1. Ni replacing Ru at the metastable variant of the coincidence interface between RuAl(110) and α-quartz SiO<sub>2</sub>(0001) with O termination, interfacial solute density of one atom per 1.26 nm², 10:6 surface cells in coincidence at 0°, SiO<sub>2</sub> side strained by 1.1% and -1%: DFT (r2SCAN) (remark: not checked against measurements; an idealized interface, with no sites tried inside the SiO2; the partner has distorted; the clean interface may be only metastable; the host has moments that may be an artifact; the interface was relaxed in a higher electronic state; the solute relaxes over 1 Å off that site) lowest segregation energy, referenced to a substitutional site in bulk RuAl (negative values favour segregation) -0.79 eV